compound	system	method	valence band maximum below the vacuum level [eV]
θ-alumina (100)	11.6 Å thick layer	DFT (PBE)	6.94